Calculated properties

tetragonal Cl$_4$FePd (I-4), neutral Fe-on-Pd antisite (Fe$_{Pd}$), 24-atom cell / PBEsol / total spin magnetic moment of the cell 20 μB / highest spin magnetic moment among all atomic sites 3.401 μB
CaPb4S5 (I4/m), Sb substituting for Pb, 1 in 12 / AM05 (remark: doubtful: it includes the strain energy of another functional's geometry) / ΔE$_{sub}$ 1.5 eV
Mg7In2Ga2 (C2/m), Pb substituting for In, 1 in 6 / r²SCAN+SOC / average DOS within approximately ±0.4 eV of the Fermi level 0.340 states/eV per atom
Ni4Cu3 (I4/mmm) / PBEsol / magnetic moment per atom 0.2 Bohr magnetons per atom
rhombohedral C$_3$NTi$_3$V (R3m) / PET-OMAD-S (machine-learned potential) (remark: without LO-TO splitting) / highest optical phonon frequency at Γ 718 1/cm
Rb2VF2Cl4 (C2/m), (110) surface, 5.6 Å film / HSE06 / magnetic moment per atom 0.1 Bohr magnetons per atom
tetragonal AlMn$_2$Pd$_9$ (P4/mmm), neutral Pd monovacancy (V$_{Pd}$) (site 2 of 4), 48-atom cell, from the pure elements / r2SCAN / formation enthalpy 1.5 eV
monoclinic BiSbTa$_{10}$ (C2/m) / SevenNet-l3i5 (machine-learned potential) (remark: doubtful: it relaxed to a cell whose proportions differ from the given one's by over 8%) / volume per atom 19 Å³/atom
Ti2CSb (R-3m), (11-20) surface, 8.0 Å film / r2SCAN / average DOS within approximately ±0.2 eV of the Fermi level 0.650 states/eV per atom
monoclinic HfS$_4$W (C2/m) / rSCAN (remark: doubtful: it includes the strain energy of another functional's geometry) / formation energy -1.1 eV atom⁻¹
tetragonal PdV$_7$ (I4/mmm), neutral vanadium monovacancy (v$_{V}$) (next to 2 Pd and 12 V), 32-atom cell / r2SCAN / mean outward NN displacement Δr around the defect -0.021 Å / maximum host-atom displacement 0.111 Å
(001) tetragonal AgPtSc surface (P4/nmm), 8.7 Å film / r2SCAN / surface energy per unit area 1.5 J/m2
(100) tetragonal Ba$_2$S$_2$Se$_2$Ta surface (I4/mmm), 4.8 Å film / r2SCAN / mean nearest-neighbor separation 2.634 Å / film thickness (nucleus to nucleus) 3.552 Å / minimum atomic pair distance r$_{min}$ 2.313 Å
(10-11) rhombohedral Ga$_8$MgPd$_6$ surface (R-3), 11.8 Å film / PBEsol / surface energy per unit area 1.4 J/m2
HfPtAl (P-62c), neutral Pt vacancy (10-fold site), 36-atom cell / r2SCAN / mean outward NN displacement Δr around the defect -0.021 Å / maximum host-atom displacement 0.132 Å
rhombohedral Co$_2$IrPt (R-3m) / PET-OMat-S (machine-learned potential) / minimum optical phonon frequency ω$_{min}$ at the Γ point (imaginary modes negative) 61.14 1/cm